Simulation summary

Within DFT (LDA), a neutral interstitial B atom (Bᵢ) in Nb₇Au (space group P4/mmm) (in the gold-rich limit, using a cell of 32 atoms) (remark: doubtful: it includes the strain energy of another functional's geometry) is found to have a formation energy E_f of 0.2 eV.
Within DFT-r2SCAN, a neutral Ta-site vacancy (V_{Ta}) (site 2 of 7) in Ta₇NbC₄ (space group P3m1) (48-atom supercell, referenced to the pure elements) is found to have a formation energy E_f of 5.3 eV.
Neutral antisite Cu on the Ru sublattice (Cu_{Ru}) in RuCuAl₄ (space group P4/mmm) (24-atom supercell, referenced to the pure elements) was studied in MACE-MPA-0 (machine-learned potential), where its formation energy E_f equals 0.6 eV.
A neutral Ge interstitial in BaGeAs2O8 (space group C2/m) (36-atom cell, from the pure elements) was studied in r2SCAN+D3(BJ) (remark: doubtful: it includes the strain energy of another functional's geometry), where its formation energy E_f equals 1.3 eV.
Within DFT-PBEsol, a neutral Ga-site vacancy (V_{Ga}) in Ca₂LaGa₆ (space group P3̄1m) (54-atom supercell, referenced to the pure elements) is found to have a formation energy E_f of 1.8 eV.
A neutral vanadium-site vacancy (v_{V}) (site 2 of 7) in V₁₅Co (space group Cmmm) (in the cobalt-rich limit, using a cell of 32 atoms) was studied in PET-OMat-S (machine-learned potential), where its formation energy E_f equals 2.6 eV.
Within DFT-r2SCAN, a neutral Te-site vacancy (V_{Te}) (site 1 of 4) in MgCd₆Se₃Te₄ (space group R3m) (42-atom supercell, referenced to the pure elements) is found to have a formation energy E_f of 2.8 eV.
A neutral Ga vacancy (next to 3 As and 1 P) in Ga3Al4P6As (space group R3m) (56-atom cell, from the pure elements) was studied in SevenNet-0 (machine-learned potential), where its formation energy E_f equals 2.0 eV.
A neutral interstitial F atom (Fᵢ) in InAlPAs (space group I2₁2₁2₁) (32-atom supercell, referenced to the pure elements) was studied in DFT-r2SCAN, where its formation energy E_f equals -2.1 eV.
Within DFT-HSE06, neutral antisite Ga on the B sublattice (Ga_{B}) (site 2 of 3) in Ga₃AlB₄N₈ (space group Cm) (32-atom supercell, referenced to the pure elements) (remark: doubtful: it includes the strain energy of another functional's geometry) is found to have a formation energy E_f of 1.7 eV.
Within DFT (LDA), neutral antisite La on the In sublattice (La_{In}) in MgLaZn₂In (space group I4̄m2) (25-atom supercell, referenced to the pure elements) (remark: doubtful: it includes the strain energy of another functional's geometry) is found to have a formation energy E_f of 1.5 eV.
Within PET-OMat-S (machine-learned potential), a neutral Cr-site vacancy (V_{Cr}) in CrCo₃ (space group P4/mmm) (in the cobalt-rich limit, using a cell of 32 atoms) is found to have a formation energy E_f of 2.2 eV.
Within PBEsol+D3, a neutral Al-site vacancy (V_{Al}) (site 1 of 4) in In₂Al₄AsSb₅ (space group P1) (24-atom supercell, referenced to the pure elements) (remark: doubtful: it includes the strain energy of another functional's geometry) is found to have a formation energy E_f of 2.8 eV.
A neutral P vacancy in Cd2Sn2PSb3 (space group C2) (32-atom cell, from the pure elements) was studied in DFT-HSE06 (remark: doubtful: it includes the strain energy of another functional's geometry), where its formation energy E_f equals 1.7 eV.
Within DFT-r2SCAN, a neutral Pb-site vacancy (V_{Pb}) (next to 2 S and 4 Se) in Pb₃SnS₂Se₂ (space group Cmmm) (32-atom supercell, referenced to the pure elements) is found to have a formation energy E_f of 1.3 eV.
A neutral S vacancy (site 4 of 7) in TiMo3S7Se (space group Pm) (24-atom cell, from the pure elements) was studied in TM (remark: doubtful: it includes the strain energy of another functional's geometry), where its formation energy E_f equals 2.1 eV.
A neutral Ni interstitial (Niᵢ) in K₂PdNiH₆ (space group P3̄m1) (30-atom supercell, referenced to the pure elements) was studied in DFT-HSE06 (remark: doubtful: it includes the strain energy of another functional's geometry), where its formation energy E_f equals 0.9 eV.
Neutral antisite Pd on the Ta sublattice (Pd_{Ta}) in TaPdCu₄ (space group F4̄3m) (24-atom supercell, referenced to the pure elements) was studied in DFT-PBEsol, where its formation energy E_f equals 0.4 eV.
A neutral Th-on-Mg antisite in Mg2Th (space group Fd-3m) (24-atom cell, Mg-rich) was studied in DFT-PBEsol (remark: doubtful), where its formation energy E_f equals 0.5 eV.
Within r2SCAN+rVV10, neutral antisite Mn on the B sublattice (Mn_{B}) (next to 2 B, 2 Co, 4 Fe and 2 Mn) in MnFe₆CoB₄ (space group Cmm2) (36-atom supercell, referenced to the pure elements) (remark: doubtful: it includes the strain energy of another functional's geometry) is found to have a formation energy E_f of 2.9 eV.
A neutral Ni-site vacancy (V_{Ni}) in CsNiBr₃ (space group P6₃/mmc) (30-atom supercell, referenced to the pure elements) was studied in DFT (LDA) (remark: doubtful: it includes the strain energy of another functional's geometry), where its formation energy E_f equals 1.1 eV.
Neutral antisite Mg on the Cd sublattice (Mg_{Cd}) (site 2 of 2) in Mg₃Cd₂HgTe₆ (space group Cm) (36-atom supercell, referenced to the pure elements) was studied in DFT-HSE06, where its formation energy E_f equals -0.9 eV.
Within DFT-r2SCAN, a neutral Ag vacancy (site 3 of 3) in Ag6Cu (space group R-3m) (28-atom cell, Ag-rich) is found to have a formation energy E_f of 0.8 eV.
Neutral antisite Ge on the Cu sublattice (Ge_{Cu}) (5-fold site) in La₂PdCu₃Ge₄ (space group P4̄m2) (30-atom supercell, referenced to the pure elements) was studied in PET-OMat-S (machine-learned potential), where its formation energy E_f equals 0.4 eV.